First-principles data

Mg5SeS4 (space group I4/mmm); DFT (r2SCAN); mean phonon frequency (Mg) 219 cm-1; mean phonon frequency (Se) 148 cm-1; mean phonon frequency (S) 222 cm-1
LiInGeO$_{4}$ (space group Pnma); DFT (r2SCAN); mean phonon frequency (Li) 300 cm-1; mean phonon frequency (In) 174 cm-1; mean phonon frequency (Ge) 297 cm-1; mean phonon frequency (O) 456 cm-1
orthorhombic dimanganese boride; DFT (r2SCAN); mean phonon frequency (Mn) 265 cm-1; mean phonon frequency (B) 514 cm-1
CaInF$_{5}$ (space group C2/c); DFT (r2SCAN); mean phonon frequency (Ca) 223 cm-1; mean phonon frequency (In) 190 cm-1; mean phonon frequency (F) 262 cm-1
SrNiPuO6 (space group C2/c); r2SCAN+U; mean phonon frequency (Sr) 128 cm-1; mean phonon frequency (Ni) 270 cm-1; mean phonon frequency (Pu) 167 cm-1; mean phonon frequency (O) 398 cm-1
LaPt2B (space group P6222); DFT (r2SCAN); mean phonon frequency (La) 113 cm-1; mean phonon frequency (Pt) 91 cm-1; mean phonon frequency (B) 499 cm-1
Ti$_{2}$VO$_{6}$ (space group Pnnm); r2SCAN+U; mean phonon frequency (Ti) 292 cm-1; mean phonon frequency (V) 288 cm-1; mean phonon frequency (O) 449 cm-1
TiW (space group Cmmm); DFT (r2SCAN); mean phonon frequency (Ti) 212 cm-1; mean phonon frequency (W) 130 cm-1
Ba(BrO3)2 (space group Fdd2); DFT (r2SCAN); mean phonon frequency (Ba) 94 cm-1; mean phonon frequency (Br) 252 cm-1; mean phonon frequency (O) 385 cm-1
Ba$_{2}$GeS$_{4}$ (space group Pnma); r2SCAN+rVV10; mean phonon frequency (Ba) 76 cm-1; mean phonon frequency (Ge) 220 cm-1; mean phonon frequency (S) 211 cm-1
reedmergnerite (NaSi$_{3}$BO$_{8}$); DFT (r2SCAN); mean phonon frequency (Na) 168 cm-1; mean phonon frequency (Si) 608 cm-1; mean phonon frequency (B) 830 cm-1; mean phonon frequency (O) 550 cm-1
manganese carbonate (space group P2/c); r2SCAN+U; mean phonon frequency (Mn) 182 cm-1; mean phonon frequency (C) 1013 cm-1; mean phonon frequency (O) 513 cm-1
Ag$_{2}$Ga$_{2}$Te$_{3}$Se (space group C2); r2SCAN+rVV10; mean phonon frequency (Ag) 79 cm-1; mean phonon frequency (Ga) 164 cm-1; mean phonon frequency (Te) 114 cm-1; mean phonon frequency (Se) 150 cm-1
Cs$_{2}$SrCd$_{2}$Te$_{4}$ (space group C2/m); r2SCAN+rVV10; mean phonon frequency (Cs) 53 cm-1; mean phonon frequency (Sr) 106 cm-1; mean phonon frequency (Cd) 91 cm-1; mean phonon frequency (Te) 89 cm-1
HoCoSi$_{2}$ (space group Cmcm); DFT (r2SCAN); mean phonon frequency (Ho) 106 cm-1; mean phonon frequency (Co) 216 cm-1; mean phonon frequency (Si) 292 cm-1
barium vanadium sulfide (space group Cc); DFT (r2SCAN); mean phonon frequency (Ba) 70 cm-1; mean phonon frequency (V) 264 cm-1; mean phonon frequency (S) 224 cm-1
Ba$_{3}$CaMo$_{2}$O$_{9}$ (space group C2); r2SCAN+U; mean phonon frequency (Ba) 94 cm-1; mean phonon frequency (Ca) 274 cm-1; mean phonon frequency (Mo) 256 cm-1; mean phonon frequency (O) 375 cm-1
CuZnV2O7 (space group C2); DFT (r2SCAN); mean phonon frequency (Cu) 196 cm-1; mean phonon frequency (Zn) 176 cm-1; mean phonon frequency (V) 410 cm-1; mean phonon frequency (O) 433 cm-1
X1-gadolinium oxyorthosilicate; DFT (r2SCAN); mean phonon frequency (Gd) 135 cm-1; mean phonon frequency (Si) 596 cm-1; mean phonon frequency (O) 454 cm-1
MgGaO(BO3) (space group Pnma); DFT (r2SCAN); mean phonon frequency (Mg) 336 cm-1; mean phonon frequency (Ga) 229 cm-1; mean phonon frequency (B) 913 cm-1; mean phonon frequency (O) 516 cm-1
Sr$_{3}$LaNb$_{3}$O$_{12}$ (space group R3); DFT (r2SCAN); mean phonon frequency (Sr) 131 cm-1; mean phonon frequency (La) 121 cm-1; mean phonon frequency (Nb) 259 cm-1; mean phonon frequency (O) 404 cm-1
rocksalt scandium monoselenide (space group Fm$\bar{3}$m); DFT (r2SCAN); mean phonon frequency (Sc) 151 cm-1; mean phonon frequency (Se) 156 cm-1
Cd2P3I (space group C2/c); DFT (r2SCAN); mean phonon frequency (Cd) 89 cm-1; mean phonon frequency (P) 304 cm-1; mean phonon frequency (I) 74 cm-1
Mn3TiS6 (space group R3); DFT (r2SCAN); mean phonon frequency 200 cm-1; Debye temperature of the mean phonon frequency 384 K; widest phonon gap 0 cm-1; zero point energy 37.3 meV/atom; isochoric specific heat at 298 K 0.565 J/(g K)
ordered AuTe0.5S0.5 (space group Cm, #8); r2SCAN+rVV10; mean phonon frequency 142 cm-1; Debye temperature of the mean phonon frequency 272 K; widest phonon gap 70 cm-1; zero point energy 26.4 meV/atom; isochoric specific heat at 298 K 0.171 J/(g K)
Pd$_{4}$Se (space group P$\bar{4}$2$_{1}$c); DFT (r2SCAN); mean phonon frequency (Pd) 118 cm-1; mean phonon frequency (Se) 173 cm-1
BaSrZnP2 (space group Cmc21, no. 36); r2SCAN+rVV10; mean phonon frequency (Ba) 85 cm-1; mean phonon frequency (Sr) 130 cm-1; mean phonon frequency (Zn) 121 cm-1; mean phonon frequency (P) 227 cm-1
In$_{2}$CrF$_{6}$ (space group P$\bar{1}$); r2SCAN+U; mean phonon frequency (In) 144 cm-1; mean phonon frequency (Cr) 237 cm-1; mean phonon frequency (F) 271 cm-1
Cu$_{2}$ZnO$_{4}$ (space group I4$_{1}$/a); DFT (r2SCAN); mean phonon frequency (Cu) 277 cm-1; mean phonon frequency (Zn) 167 cm-1; mean phonon frequency (O) 449 cm-1
CoZr6Cl15 (space group Im-3m); DFT (r2SCAN); mean phonon frequency (Co) 284 cm-1; mean phonon frequency (Zr) 180 cm-1; mean phonon frequency (Cl) 179 cm-1
NaMnSb (space group P4/nmm); DFT (r2SCAN); mean phonon frequency (Na) 135 cm-1; mean phonon frequency (Mn) 155 cm-1; mean phonon frequency (Sb) 107 cm-1
inverse perovskite Tb$_{3}$InN; DFT (r2SCAN); mean phonon frequency (Tb) 107 cm-1; mean phonon frequency (In) 104 cm-1; mean phonon frequency (N) 401 cm-1